At the ωB97M-V//r2SCAN+rVV10 level, the reaction Hf(NMe2)4 → HfC8H24N4(H)* (in which the surface's O-H bond parts, with what it took from the surface in brackets; Hf(NMe2)4 = tetrakis(dimethylamido)hafnium) at a full inhibitor layer of butyl(dimethylamino)dimethylsilane (bound by SiMe2(nBu)(NMe2) + H* → SiC6H15* + C2H7N; 2.5 per nm²) on amorphous HfO2 with 6.7 OH/nm² (1.19 nm² supercell) (remark: not checked against measurements; a product has no bond to the surface, and might desorb; one patch of a glass that a learned potential made) shows a final-state energy with products adsorbed, relative to reactants at infinite separation of -0.19 eV. At the r2SCAN+rVV10 level, the reaction F* + Hf(NEtMe)4 → NEtMe* + HfF(NEtMe)3 (Hf(NEtMe)4 = tetrakis(ethylmethylamido)hafnium) on amorphous SiO2 with 4.1 F per nm² (1.45 nm² cell) (remark: not checked against measurements; one patch of a glass that a learned potential made; the slab has a lower form) shows a final-state energy with products adsorbed, relative to reactants at infinite separation of -1.27 eV, an overall reaction energy, separated reactants to separated products of -0.68 eV and an energy cost of desorbing the volatile by-product of 0.59 eV. According to optB88-vdW//r2SCAN+rVV10, the reaction Ru(tmm)(CO)3 → C7H5O3Ru* + H* (by C-H scission, on the surface's metal atoms; Ru(tmm)(CO)3 = tricarbonyl(trimethylenemethane)ruthenium) at a full inhibitor layer of (dimethylamino)trimethylsilane (bound by SiMe3(NMe2) → SiC3H9* + C2H6N*; 1.1 per nm²) on (0001)-oriented Ru with a (2×2) superstructure of hcp-bound O (one O per four surface Ru atoms) (1.76 nm² supercell) (remark: not checked against measurements; no path to this product was searched; the inhibitors move aside, over an unknown barrier) has a final-state energy with products adsorbed, relative to reactants at infinite separation of -1.14 eV. According to optB88-vdW//r2SCAN+rVV10, the reaction Ru(PhEt)(Et-chd) → Ru(PhEt)* + Et-chd* (Ru(PhEt)(Et-chd) = (1-ethyl-1,4-cyclohexadiene)(ethylbenzene)ruthenium) at a full inhibitor layer of pyridine (bound by pyridine → C5H4N* + ½ H2; 4.7 per nm²), less one molecule per cell, on Cu(111) (clean surface) (1.48 nm² supercell) (remark: not checked against measurements; the inhibitors move aside, over an unknown barrier) has a final-state energy with products adsorbed, relative to reactants at infinite separation of -0.14 eV. According to r2SCAN+rVV10, the reaction MoF6 → MoF5* + F* at a full inhibitor layer of aniline (bound by aniline → C6H6N* + ½ H2; 2.7 per nm²) on W(110) (clean surface) (1.48 nm² supercell) (remark: not checked against measurements) has a final-state energy with products adsorbed, relative to reactants at infinite separation of -2.57 eV. According to optB88-vdW//r2SCAN+rVV10, the reaction Ru(tmm)(CO)3 → Ru(tmm)(CO)3* (between the inhibitors; Ru(tmm)(CO)3 = tricarbonyl(trimethylenemethane)ruthenium) at a full inhibitor layer of pyridine (bound by pyridine → C5H4N* + ½ H2; 4.2 per nm²), less one molecule per cell, on Pt(111) (clean surface) (1.67 nm² supercell) (remark: not checked against measurements; the inhibitors move aside, over an unknown barrier) has a final-state energy with products adsorbed, relative to reactants at infinite separation of -1.43 eV. According to HSE06-D3(BJ)//r2SCAN+rVV10, the reaction Ru(tmm)(CO)3 → Ru(tmm)(CO)2* + CO (Ru(tmm)(CO)3 = tricarbonyl(trimethylenemethane)ruthenium) at a full inhibitor layer of phenol (bound by phenol → C6H5O* + H*; 1.7 per nm²) on amorphous Si3N4 film surface with NH2 and NH site densities of 4.3 and 4.3 nm⁻², respectively (1.16 nm² supercell) (remark: not checked against measurements; its edge-sharing tetrahedra may be unusually reactive; one patch of a glass that a learned potential made; the slab has a lower form) has a final-state energy with products adsorbed, relative to reactants at infinite separation of 0.23 eV and an overall reaction energy, separated reactants to separated products of 0.35 eV. According to rev-vdW-DF2//r2SCAN+rVV10, the reaction Ru(tmm)(CO)3 → Ru(tmm)(CO)2* + CO (Ru(tmm)(CO)3 = tricarbonyl(trimethylenemethane)ruthenium) at a full inhibitor layer of bis(dimethylamino)dimethylsilane (bound by SiMe2(NMe2)2 + H* → SiC4H12N* + C2H7N; 2.0 per nm²) on amorphous MoO3 with an OH density of 4.1 nm⁻², as a model of native Mo oxide (1.46 nm² supercell) (remark: not checked against measurements; one patch of a glass that a learned potential made) has a final-state energy with products adsorbed, relative to reactants at infinite separation of 1.27 eV and an overall reaction energy, separated reactants to separated products of 1.32 eV. According to r2SCAN+rVV10, the reaction Ru(EtCp)(NC4H4) → C11H12NRu* + H* (by C-H scission, on the surface's metal atoms; Ru(EtCp)(NC4H4) = (ethylcyclopentadienyl)(pyrrolyl)ruthenium) at a full inhibitor layer of bis(dimethylamino)dimethylsilane (bound by SiMe2(NMe2)2 → SiC4H12N* + C2H6N*; 1.1 per nm²) on TiN(100) (clean surface) (1.78 nm² supercell) (remark: not checked against measurements) has a final-state energy with products adsorbed, relative to reactants at infinite separation of 0.43 eV. According to ωB97M-V//r2SCAN+rVV10, the reaction [C6H6N]* + ZnEt2 → Et* + [C6H6N]ZnEt (ZnEt2 = diethylzinc) at a full inhibitor layer of aniline (bound by aniline + OH* → C6H6N* + H2O; 4.5 per nm²) on amorphous Al2O3 with 7.2 OH/nm² (1.11 nm² supercell) (remark: not checked against measurements; one patch of a glass that a learned potential made; the slab has a lower form) has a final-state energy with products adsorbed, relative to reactants at infinite separation of 1.62 eV and an overall reaction energy, separated reactants to separated products of 0.71 eV. At the optB88-vdW//r2SCAN+rVV10 level, the reaction [C4H9S]* + Ru(tmm)(CO)3 → [C4H9S]Ru(tmm)(CO)2* + CO (Ru(tmm)(CO)3 = tricarbonyl(trimethylenemethane)ruthenium) at a full inhibitor layer of butanethiol (bound by BuSH → C4H9S* + ½ H2; 5.0 per nm²), less one molecule per cell, on Mo(110) with a (2×1) overlayer of 0.5 ML O in threefold hollow sites (1.82 nm² supercell) (remark: not checked against measurements; the reference layer relaxed to a lower form) shows a final-state energy with products adsorbed, relative to reactants at infinite separation of 1.17 eV and an overall reaction energy, separated reactants to separated products of 1.10 eV. According to optB88-vdW//r2SCAN+rVV10, the reaction MoO2Cl2 → MoO2Cl* + Cl* at a full inhibitor layer of bis(dimethylamino)dimethylsilane (bound by SiMe2(NMe2)2 → SiC4H12N* + C2H6N*; 1.3 per nm²) on pristine cubic TaN(100), distorted (1.54 nm² supercell) (remark: not checked against measurements; its electronic state is in doubt; the ideal slab's distortion is peculiar to this cell) has a final-state energy with products adsorbed, relative to reactants at infinite separation of -5.79 eV.